Simulation summary

GGA-PBEsol predicts that rhombohedral Zr2BiKO6 (R3, #146) has a modulus of rigidity (Hill average) of 63.68 GPa, a polycrystalline Young's modulus (Hill) of 160.6 GPa, a single-crystal elastic constant C11 of 220.6 GPa, a single-crystal elastic constant C12 of 92.65 GPa and a single-crystal elastic constant C13 of 59.47 GPa.
PET-OMat-S (machine-learned potential) predicts that cubic ScB3N4 (P-43m, #215) (ordered, space group P-42m) (remark: doubtful: a label or description may not fit the structure that was computed) has an energy relative to the P-43m ordering of -0.001 meV atom⁻¹.